First-principles data

When Mg at the Ga site near the interface of pseudomorphic Al0.25Ga0.75N on a GaN(0001) substrate (3.7 Å deep in GaN, interface 1, Ga-face (0001) GaN/Al0.25Ga0.75N) is calculated with TASK (remark: one site in one model; one charge is only metastable; the same calculation in HSE06 missed its lab check), the ε(0/-1) − E_VBM, GaN is -0.24 eV. We ran r²SCAN on interstitial O near the interface of SiO2 on the polar faces of GaN (5.1 Å into the GaN from interface 2, the N face, (000-1), of GaN against SiO2, bonded to 4 Ga at charge +2, bonded to 3 Ga at charge -2) (remark: one site in one model; includes a wider rearrangement of the stack; the defect moves or rebonds away from this site; the same calculation in HSE06 missed its lab check) and found that its ε(+2/+1) − E_VBM, GaN is 1.06 eV and its ε(+1/0) − E_VBM, GaN is 1.06 eV. We ran TASK on Ga vacancy (V_Ga) near the heterojunction of pseudomorphic Al0.5Ga0.5N with GaN(0001) (in Al0.5Ga0.5N, 1.6 Å from interface 1 (GaN (0001), Ga face, against Al0.5Ga0.5N), 4 N first neighbours) (remark: one site in one model; one charge is only metastable; a broken-symmetry spin state; the same calculation in HSE06 missed its lab check) and found that its ε(+1/0) − E_VBM, GaN is -0.04 eV. We ran TASK on N on O's site near the interface of Al2O3 on GaN(0001) (4.7 Å into the amorphous Al2O3 from interface 1, the Ga face, (0001), of GaN against Al2O3, at a site bonded to 3 Al) (remark: one site in one model; one charge is only metastable; the glass itself may hold the carrier; the same calculation in HSE06 missed its lab check) and found that its ε(+1/0) − E_VBM, GaN is -0.41 eV. We ran TASK on a Ga dangling bond (backed by three N) with Mg in place of the Ga near the interface of Si3N4 on the polar faces of GaN (0.6 Å into the GaN from interface 1, the Ga face, (0001), of GaN against Si3N4) (remark: one site in one model; a metastable level in HSE06; the defect moves or rebonds away from this site; the same calculation in HSE06 missed its lab check) and found that its ε(-1/-2) − E_VBM, GaN is 2.59 eV. We ran TASK on H_i near the Al2SiO5/GaN(0001) interface (3.9 Å from interface 1 on the GaN side, Ga-polar GaN(0001)/Al2SiO5, bound to 1 N in the +1 charge state and 3 Ga in the -1 state) (remark: one site in one model; its depth differs with its charge; the same calculation in HSE06 missed its lab check) and found that its ε(+1/-1) − E_VBM, GaN is 2.39 eV. We ran HISS on a Ga vacancy near the interface of HfO2 on GaN(0001) (6.1 Å into the GaN from interface 1, the Ga face, (0001), of GaN against HfO2, at a site bonded to 4 N) (remark: one site in one model; not converged with the cell's size; an unsure charge correction; the same calculation in HSE06 missed its lab check) and found that its ε(-1/-2) − E_VBM, GaN is 1.96 eV and its ε(-2/-3) − E_VBM, GaN is 2.13 eV.